Computed values

Task: estimate the r2SCAN result for H substituting for O in ordered Hf0.5Zr0.5O2 (space group Cmmm) (occupying the 4g lattice site, which has 1 hafnium and 2 zirconium nearest neighbours at 2.10 Å on average).
Answer: nearest-neighbour H–Zr distance, charge state 0 2.13 Å and displacement of H from the lattice site in charge state 0 0.05 Å

Q: What does DD-RSH-CAM give for H substituting for O in tetragonal zirconia (remark: this charge state isn't settled)?
A: The nearest-neighbour H–Zr distance, charge state -3 is 1.92 Å and the displacement of H from the lattice site in charge state -3 is 1.20 Å.